First-principles data

| crystal | system | theory | remark | result |
|---|---|---|---|---|
| amorphous InGaZnO4 (a-InGaZnO4) | O atom (bonded to 3 In and 1 Zn; 3.04 Å from the defect) at an O vacancy holding one H (charge +1; as H on metal; the missing O was bonded to 1 In, 1 Ga and 1 Zn; nearest metals Ga at 1.8 Å, Zn at 2.1 Å, In at 2.4 Å, Zn at 3.0 Å and Ga at 3.5 Å) | r2SCAN | not checked against measurements; a learned potential made the glass; includes a lasting rearrangement of the glass; without the cell's charged background, about 0.2 eV higher per unit of positive charge; with the core hole its sign may differ | O 1s binding energy shift in the initial-state approximation, relative to the O mean in the pristine film 0.43 eV; initial-state O 1s core-level binding energy shift relative to the same atom in the defect-free structure 0.17 eV |
| amorphous SiO2 with 4.1 OH/nm² | bis(cyclopentadienyl)ruthenium adsorbed, in-plane cell area 1.45 nm² | transition-state theory on ωB97M-V//r²SCAN+rVV10 | not checked against measurements; one patch of a glass that a learned potential made; the slab has a lower form | Arrhenius E_a for molecular desorption at 250 °C 0.93 eV; log10 k_des (k_des in s⁻¹) for desorption of the intact molecule at 150 °C 5.5; log10 k_des (k_des in s⁻¹) for desorption of the intact molecule at 250 °C 7.7; log10 k_des (k_des in s⁻¹) for desorption of the intact molecule at 350 °C 9.1; log10 k_des (k_des in s⁻¹) for desorption of the intact molecule at 450 °C 10.1 |
| silicon (100) surface (2×1) whose dimers each carry one hydrogen atom and one OH group, with all the groups on the same side of the row | Mo atom (in MoO2; bonded to 2 O, and to 2 O of the surface) of the adsorbed product of the step O-H* + O-MoO2Cl* → (O)2MoO2* + HCl (earlier: MoO2Cl2 binds at O-H and loses Cl as HCl), adsorbed at an areal density of 0.85/nm² | HSE06 ΔSCF on r²SCAN+rVV10 geometries | its lab check passed, but had no case like this; its calibration, in a metal, may not carry over; the product may have lower forms; less sure, as electrons probably drifted into a level that the hole pulls down; functionals disagree widely; less sure for a transition metal in a compound | Mo 3d5/2 core-electron binding energy (CEBE) from the adsorbate-free substrate's vacuum level on a scale anchored to one measured line 236.95 eV |
| HF adsorbed on the hydroxylated monoclinic HfO2 (001) surface (7.6 bridging OH/nm²) | adsorbed as the whole molecule, 0.95 per square nanometre | RPBE-D3//r²SCAN+rVV10 | not checked against measurements; at best metastable, as a reacted form is lower in r2SCAN+rVV10 | adsorption energy E_ads (negative = exothermic) -0.55 eV |
| amorphous gallium zinc oxide with an atomic Ga:Zn ratio of 1:2 | O atom (bonded to 1 Ga and 3 Zn; 2.92 Å from the defect) at an O vacancy (charge 0; the missing O was bonded to 2 Ga and 1 Zn; nearest metals Ga at 1.6 Å, Ga at 1.6 Å, Zn at 2.9 Å, Zn at 3.4 Å and Zn at 3.4 Å) | r2SCAN | not checked against measurements; a learned potential made the glass; includes a lasting rearrangement of the glass; with the core hole its sign may differ | O 1s binding energy shift in the initial-state approximation, relative to the O mean in the pristine film 0.26 eV; initial-state O 1s core-level binding energy shift relative to the same atom in the defect-free structure -0.42 eV |
| hydroxylated monoclinic ZrO2(-111) with 4.5 bridging OH nm⁻² | reaction Mo(MeCp)(CO)2(NO) → Mo(MeCp)(CO)(NO)* + CO (Mo(MeCp)(CO)2(NO) = dicarbonyl(methylcyclopentadienyl)(nitrosyl)molybdenum), in-plane cell area 1.33 nm² | r²SCAN+rVV10 | - | d_TS(Mo–O) of the bond formed in the reaction 2.12 Å; d_TS(Mo–C) of the bond cleaved in the reaction 2.54 Å; minimum possible magnitude of the transition state's imaginary frequency 201 cm^-1 |
| HBr⁺ → Br⁺ + H in the gas phase | - | ωB97M-V//ωB97X-D3(BJ) | not checked against measurements | ΔE_diss(0 K) 3.87 eV |
| Ru growth on Ru(10-15) by thermal ALD, half-cycle A: RuO4, half-cycle B: H2 | doses: 10 Pa for 2 s then 100 Pa for 10 s, with 5 s purges | a mean-field microkinetic model on optB88-vdW//rev-vdW-DF2 (worse than guessing on published processes) | this model missed its lab check; every site acts as a step edge in the model; the window has gaps | lower bound of the atomic layer deposition temperature window, scanned over 50–400 °C 50 °C; maximum ALD window temperature in a 50–400 °C scan 375 °C |
| bare molybdenum(110) | reaction SiMe(NMe2)3 → SiMe(NMe2)2* + NMe2* (SiMe(NMe2)3 = tris(dimethylamino)(methyl)silane), in-plane cell area 1.12 nm² | optB88-vdW//r²SCAN+rVV10 | r2SCAN+rVV10 missed its lab check on barriers; the saddle may be that of another motion | activation energy from the adsorbed state 0.08 eV; transition-state energy relative to the separated reactants -1.38 eV; highest barrier measured from an on-path minimum 0.43 eV |
| 2H-WSe2 | Se-site Cl next to Se-site N, 2H phase, at the experimental lattice parameters, q = 0 | r2SCAN | such values missed their lab check, which had only other elements | W 4f core-electron binding energy shift ΔCEBE referenced to defect-free bulk (initial-state model, mean of 3 atoms at a distance of 1.8 Å from the defect centre) 0.36 eV; Se 3d core-electron binding energy shift ΔCEBE referenced to defect-free bulk (initial-state model, mean of 6 atoms at a distance of 3.5 Å from the defect centre) 0.01 eV; Se 3d core-electron binding energy shift ΔCEBE referenced to defect-free bulk (initial-state model, mean of 4 atoms at a distance of 3.8 Å from the defect centre) 0.04 eV; Se 3d core-electron binding energy shift ΔCEBE referenced to defect-free bulk (initial-state model, mean of 2 atoms at a distance of 3.9 Å from the defect centre) 0.04 eV |
| a-InGaZnO (In:Ga:Zn = 1:1:2) | O atom (bonded to 1 In and 3 Zn at 1.92 to 2.34 Å), defect-free, melt-quenched sample 5 | r2SCAN | such values missed their lab check; a learned potential made the glass | NQCC C_Q for ¹⁷O 3.38 MHz; EFG asymmetry parameter η 0.51 |
| Ni/Si-terminated NiSi(010) with one Si atom in the outermost plane replaced by W | b < a < c setting | rev-vdW-DF2 | - | height of W relative to the top atomic plane of the clean surface 0.11 Å; distance of W from the ideal lattice position 0.41 Å; minimum W–Ni interatomic distance 2.41 Å; minimum W–Si interatomic distance 2.68 Å; atoms-in-molecules (AIM) charge of tungsten 0.53 e; maximum host-atom displacement 0.35 Å |